| Crystal | Symmetry | System | Theory | Remark | Result |
|---|---|---|---|---|---|
| BeTe | F4̄3m | cleavage on the (100) plane, cut between atomic planes 1.42 Å apart, with Be outermost on one side and Te on the other | r²SCAN | on a k-mesh that may miss the band edges | calculated E_g (rigid opening δ = 0.15 Å) 2.32 eV; calculated E_g (rigid opening δ = 0.3 Å) 2.14 eV; calculated E_g (rigid opening δ = 0.45 Å) 1.86 eV; calculated E_g (rigid opening δ = 0.6 Å) 1.50 eV; calculated E_g (rigid opening δ = 0.8 Å) 0.89 eV; calculated E_g (rigid opening δ = 0.95 Å) 0.43 eV |
| wurtzite GaN | P6₃mc | Ta in an interstitial position (Taᵢ), charge +3, atom: N with 1 Ta at 1.97 Å and 3 Ga at 1.98 to 1.99 Å, 2.0 Å from the defect | r2SCAN ΔSCF | such values missed their lab check; metastable, as the same atoms form a lower defect | N 1s core-level binding energy shift from the defect-free crystal 1.28 eV; initial-state component of the nitrogen 1s XPS chemical shift, referenced to the defect-free host 1.40 eV; final-state term of the N 1s CLS (referenced to the defect-free bulk) -0.12 eV |
| aqueous-phase reaction of Y(OH)₂(OHf(OH)₃)(H₂O) with H₂O₂ to give Hf(OH)₃(OOH) and Y(OH)₃(H₂O) | - | undissociated molecules at 1 mol/L in pure water, no explicit solvent | r2SCAN-D4/SMD//B3LYP-D4 | checked against only a few measurements | free-energy change ΔG from reactants to products at 25 °C 8.4 kJ/mol |
| Ti₂AlN | P6₃/mmc | Cd-for-Al substitution (Cd_Al) | RPBE on r2SCAN geometries | not checked against measurements | Cd impurity formation energy, referenced to bulk Cd and bulk Al 0.99 eV |
| gaseous GeH2MeCl | - | name: chloro(methyl)germane | binary-encounter-Bethe (BEB) theory on G0W0 levels//ωB97X-D3(BJ) | not checked against measurements | peak position of the electron-impact ionization cross section 66 eV |
| subsurface N interstitial at the Rh(211) stepped surface | - | the most weakly bound atom of an adsorbed layer of 5.6 N atoms/nm² (4 per cell), with the others left on the surface, most stable site 2.15 to 4.3 Å deep | r2SCAN+rVV10 on rescaled rev-vdW-DF2 geometries | the same calculation in rev-vdW-DF2 missed its lab check on pure metals; the slab may have a lower magnetic state; reference state: metastable, as a structure with two adatoms bonded lies lower | energy relative to adsorbed N 1.72 eV |
| pyridine adsorbed on AlN(0001), with OH on three in four of the top Al atoms and H2O on the rest | - | coverage 1.00 per nm², intact | RPBE-D3//r2SCAN+rVV10 | not checked against measurements; the slab has an unscreened polarization field; the surface is metastable, as it has a lower form | binding energy to the surface (negative if bound) -0.57 eV |
| a-In-Zn-O (cation ratio In:Zn = 1:3) | - | Zn atom (bonded to 4 O at 1.90 to 2.14 Å), defect-free, quenched sample 5 | r2SCAN with semicore states | such values missed their lab check; a learned potential made the glass | ⁶⁷Zn NQCC (C_Q) 38.4 MHz |
| a-Ga-Zn-O (cation ratio Ga:Zn = 1:5) | - | Zn atom (bonded to 4 O; 3.19 Å from the defect) at an O vacancy (charge +2; the missing O was bonded to 1 Ga and 3 Zn; nearest metals Zn at 1.8 Å, Zn at 2.1 Å, Zn at 2.3 Å, Ga at 2.5 Å and Zn at 3.2 Å) | r²SCAN | not checked against measurements; a learned potential made the glass; without the cell's charged background, about 0.2 eV higher per unit of positive charge; with the core hole its sign may differ | initial-state ΔBE(Zn 1s) vs. the Zn mean in the defect-free film 0.55 eV; defect-induced initial-state shift in the Zn 1s binding energy of the same atom 0.13 eV |
| Ruddlesden-Popper phase Sr₅Ti₄O₁₃ | - | (001) film clamped to the lattice of LaNiO3, space group Ccce | r2SCAN+rVV10 | not checked against measurements | average bond length d_av of Sr 2.673 angstrom; shortest bond distance involving strontium 2.497 angstrom; effective number of neighbours coordinating strontium 10.1; Δr_max(Sr) from the ideal site 0.05 angstrom; average bond length d_av of Ti 1.935 angstrom; shortest bond distance involving titanium 1.908 angstrom |
| a-Ga-Zn-O (cation ratio Ga:Zn = 1:1) | - | O atom (bonded to 2 Ga and 2 Zn; 3.12 Å from the defect) at interstitial H (charge -1; as H on metal; nearest metals Zn at 1.6 Å, Zn at 2.2 Å, Zn at 2.4 Å, Zn at 2.8 Å and Ga at 2.8 Å) | r²SCAN | such values missed their lab check; a learned potential made the glass; usually not the lowest form at this charge; includes a lasting rearrangement of the glass | C_Q(¹⁷O) -3.45 MHz; electric-field-gradient (EFG) asymmetry η 0.88 |
| Sr-Sn co-doped wurtzite AlN with 25% Sr and 25% Sn on the cation sites | - | stress-free, one quasi-random Al24Sr12Sn12N48 cell | HSE06 | the same calculation in r2SCAN+rVV10 missed its lab check | optical dielectric constant normal to the c-axis 5.13; electronic dielectric constant along [0001] 5.26 |
| short-circuited TiN(111)/ZrO₂(100)/TiN(111) heterostructure with N-terminated TiN and with ZrO₂ in the tetragonal P42/nmc phase | - | 8 cation planes thick, clamped to the polar phase's lattice, pseudocubic indices, fourfold axis in the plane along the polar phase's long axis, rock-salt TiN strained to fit the film, abrupt single-domain model, at the narrower of its two interfaces | r2SCAN+rVV10 | not checked against measurements; an electrode reconstructed; the film reconstructed here | interface distance d from the film's terminal cations to the electrode's first atomic layer 3.03 angstrom; buckling of the first electrode layer 0.38 angstrom; Bader charge per unit area of the electrode half nearer the interface -0.21 e/nm²; mean QTAIM charge of the outermost O atoms in the film -1.28 e; maximum O–cation rumpling at the film's termination (positive for O outward) 0.74 angstrom |
| thermal ALD of RuAl on Al-terminated RuAl(100) from RuCp2, then Al(CH3CH(CH2)CH3)3 | - | doses: 10 Pa for 2 s then 100 Pa for 10 s, with 5 s purges | a mean-field microkinetic model on r2SCAN+rVV10//rev-vdW-DF2 (worse than guessing on published processes) | this model missed its lab check; the model has no sink for the precursor's carbon, so any that stays limits growth; the cycles deposit an excess of the co-reactant's metal; the co-reactant alone keeps depositing its own metal | net Al loading per cycle at T = 400 °C 1.4e+06 atoms/nm²; net Ru loading per cycle at T = 400 °C 0.087 atoms/nm² |
| reduced-density amorphous InGaZnO₄ (ρ = 5.24 g cm⁻³) | - | O atom (bonded to 3 In and 1 Zn; 3.37 Å from the defect) at an O vacancy with one H 4.2 Å away (charge -1; as H on metal; the missing O was bonded to 2 In and 1 Zn; the metals nearest to the vacant site are In at 1.6 Å, In at 1.8 Å, Zn at 2.2 Å, Zn at 2.6 Å and In at 3.4 Å) | LAK on r2SCAN geometries | such values missed their lab check; a learned potential made the glass; metals trap two of the electrons, and in HSE06 such forms are almost never as stable as charge +1; the sign means little, as η is near 1 | C_Q(¹⁷O) -3.28 MHz |
| O-vacancy defect near the Hf₀.₅Zr₀.₅O₂(100) (orthorhombic)/Al₂O₃ (amorphous) interface | - | 2.8 Å into the orthorhombic Hf0.5Zr0.5O2 from interface 2, at a site bonded to 2 Hf + 2 Zr | HSE06 | one site in one model; this method missed its lab check | E_t − E_v (+1/0), a-Al₂O₃ 3.38 eV; conduction band minimum of amorphous Al₂O₃ minus the (+1/0) charge transition level 2.06 eV; thermodynamic transition level (0/-1) with respect to the valence band maximum of orthorhombic Hf₀.₅Zr₀.₅O₂ 5.17 eV; depth of the (0/-1) trap level below the conduction band edge of orthorhombic Hf₀.₅Zr₀.₅O₂ 0.40 eV; E_t − E_v (0/-1), a-Al₂O₃ 4.63 eV; conduction band minimum of amorphous Al₂O₃ minus the (0/-1) charge transition level 0.80 eV |
| a-InGaZnO (In:Ga:Zn = 2:1:2) | - | O atom (bonded to 2 In and 1 Ga; 3.35 Å from the defect) at an O vacancy (charge 0; the missing O was bonded to 1 In and 3 Zn; nearest metals Zn at 1.5 Å, In at 1.9 Å, Zn at 2.3 Å, Zn at 2.5 Å and Zn at 3.7 Å) | LAK on r2SCAN geometries | such values missed their lab check; a learned potential made the glass | C_Q(¹⁷O) 3.56 MHz |
| hydroxylated (101) face of α-cristobalite SiO₂ with 4.9 OH nm⁻² present as single silanols | - | band of the antisymmetric C-H stretch of CH3 bonded to C (6 modes per cell) at the reacting site after the step O-H* + Hf(OEt)4 → O-Hf(OEt)3* + EtOH, 1.6 nm² cell | GGA-PBEsol | not checked against measurements; the product may have lower forms | infrared intensity per cell for polarization perpendicular to the surface 27 km/mol |
| the reaction SiH4* → SiH3* + H* on Si-terminated tetragonal WSi2(112) precovered with 4.0 N(CH3)2 per nm² | - | 1.24 nm² cell | RPBE//rev-vdW-DF2 | - | reverse reaction barrier with respect to separately adsorbed products 1.49 eV; transition-state energy referenced to the vapour-phase reactant 1.50 eV |
| reaction Al(N(CH3)2)3* → Al(N(CH3)2)2* + N(CH3)2* on Al-terminated θ-CuAl2(001) precovered with 15.9 Al per nm² | - | 1.83 nm² cell | r2SCAN+rVV10//rev-vdW-DF2 | the same calculation in rev-vdW-DF2 missed its lab check on clean surfaces' barriers; an adsorbed state may be short-lived; the surface itself rearranges | transition-state energy relative to the adsorbed reactant 0.62 eV |
| zinc blende ZnS with Cd on 33.3% of the cation sites | - | stress-free, one quasi-random Zn32Cd16S48 cell | LDA | not checked against measurements | E − E_wz -6.6 meV per formula unit |
| HCOOH* → HCOO* + H* on Mo(321) precovered with 5.4 I/nm² | - | 1.11 nm² cell | r2SCAN+rVV10//rev-vdW-DF2 | the same calculation in rev-vdW-DF2 missed its lab check on clean surfaces' barriers | coverage-induced shift of the transition-state energy from its clean-surface value, both relative to the gas phase 1.02 eV |
| amorphous In-Ga oxide (In:Ga = 1:5) | - | O atom (of a hydroxyl; neighbours Ga at 1.97 Å (which has 5 O), Ga at 2.09 Å (5 O), Ga at 2.25 Å (5 O); H at 0.964 Å; 0.96 Å from the defect) at interstitial H (charge -1; as a hydroxyl; nearest metals Ga at 2.6 Å, Ga at 2.6 Å, Ga at 2.8 Å, Ga at 2.8 Å and In at 3.0 Å) | LAK ΔSCF on r2SCAN geometries | a learned potential made the glass; the structure isn't a minimum in HSE06; metals trap two of the electrons, and in HSE06 such forms are almost never as stable as charge +1; includes a lasting rearrangement of the glass; without the cell's charged background, about 0.2 eV higher per unit of positive charge | O 1s BE shift vs. mean O BE of the defect-free film 1.66 eV |
| aqueous cleavage of the Si-C bond of Si(OH)F2-CH2SiH3 (a cluster model of SiC or SiCO) by water (helped by NH3) | - | 3 further explicit waters, etchant at 1 mol/L, associative path | ωB97M-V/C-PCM//B3LYP-D4 | this method missed its lab check | overall free-energy barrier ΔG‡ (25 °C, largest climb from the reactants or any earlier minimum) 135.5 kJ/mol; lg(k/s⁻¹) per bond from Eyring theory at 25 °C and c(etchant) = 1 mol/L -10.9 |
| zinc blende InP | F4̄3m | Pd-for-In substitution (Pd_In), net spin 3 μB at charge 0 and 2 μB at charge -1 | HISS + one-dimensional multiphonon theory with HSE06 coupling | the spin is unsure; other routes probably dominate; such values missed their lab check badly, and real capture can be far faster | direct multiphonon hole capture cross-section at 300 K, charge state -1 2.8e-20 cm² |
| Mg-Si co-doped wurtzite Al₀.₇₅Sc₀.₂₅N with 2.08% Mg and 2.08% Si on the cation sites | - | stress-free, one quasi-random Al34Sc12SiMgN48 cell, lowest unconstrained path found for polarization reversal in 48 formula units | HSE06 on r2SCAN+rVV10 geometries | - | calculated E_gap (at the transition state) 4.23 eV |
| β-Si₃N₄(0001) covered with NH₂ (6.0 nm⁻²) and NH (6.0 nm⁻²) | - | band of the Mo-N stretch of N bonded to two C and Mo (mixed with the skeletal bend at C bonded to three C and N; the lower in wavenumber of 2 such; one mode per cell) at the reacting site after the step N-H* + Mo(NtBu)2(NMe2)2 → N-Mo(NtBu)2(NMe2)* + HNMe2, 1.5 nm² cell | GGA-PBEsol | such values missed their lab check in r2SCAN+rVV10; the product may have lower forms; less sure, as it couples to atoms that were held | harm. freq. 526 cm^-1 |
| thermal ALD of Ir on Ir(211) from Ir(cod)Cp, then O3 | - | doses: 10 Pa for 2 s then 100 Pa for 10 s, with 5 s purges, cod: 1,5-cyclooctadiene | a mean-field microkinetic model on r2SCAN+rVV10//rev-vdW-DF2 (worse than guessing on published processes) | this model missed its lab check; every site acts as a step edge in the model; the precursor already loosens a ligand as it lands; the model has no sink for the precursor's carbon, so any that stays limits growth; crowding rests on a rough rule; saturation is unsure, as dense layers rebuild the surface | lower limit of the ALD temperature window (scanned from 50 to 400 °C) 325 °C |
| a-In-Zn-O (cation ratio In:Zn = 5:1) | - | O atom (neighbours In at 2.12 Å (which has 5 O), In at 2.13 Å (5 O), Zn at 2.21 Å (5 O), In at 2.36 Å (6 O); 2.03 Å from the defect) at an O vacancy holding one H (charge +1; as H on metal; the missing O was bonded to 4 In; nearest metals In at 2.0 Å, In at 2.3 Å, In at 2.5 Å, In at 2.9 Å and Zn at 3.4 Å) | HSE06 ΔSCF on r2SCAN geometries | not checked against measurements; a learned potential made the glass; without the cell's charged background, about 0.2 eV higher per unit of positive charge | O 1s BE shift vs. mean O BE of the defect-free film -0.14 eV |
| Ge(100)-(2×1), with one H on each dimer atom | - | etch step (*Ge)2(*GeH)Ge(OH) + HF(g) → (*Ge)2GeF(OH) + *GeH2 (HF breaking the Ge-Ge dimer bond), 1.28 nm² cell | HSE06-D3(BJ)//r2SCAN+rVV10 | r2SCAN+rVV10 missed its lab check on barriers | activation energy E_a with respect to the adsorbed reactant state 1.60 eV; energy of the transition state with respect to the infinitely separated reactants 1.00 eV; reverse barrier height 1.50 eV |
| H at an interstitial site in amorphous In-Ga-Mg oxide (In:Ga:Mg = 1:1:1 at. ratio) | - | mean over sites | HSE06 + transition-state theory with r2SCAN prefactors | a learned potential made the glass; not checked against measurements | order of magnitude (log10) of the per-second rate at which the proton moves to another O by its lowest-barrier hop at 100 °C, charge state +1 4.4; order of magnitude (log10) of the per-second rate at which the proton moves to another O by its lowest-barrier hop at 250 °C, charge state +1 6.8; order of magnitude (log10) of the per-second rate at which the proton moves to another O by its lowest-barrier hop at 400 °C, charge state +1 8.2 |
| near-interface Si dangling-bond defect backed by one Si and two O in SiO₂ on Si(001) (model 2) | - | 0.9 Å into the amorphous SiO2 from interface 1, total charge +1, reaction: Si-H → bare Si + H on a nearby anion | r²SCAN | one path at one site in one model; the same calculation in HSE06 missed its lab check | E_TS (ref. neutral passivated site + h⁺ at the Si VBM) 2.66 eV; ΔE_FS vs. neutral passivated site and a hole at the Si valence band maximum 2.58 eV |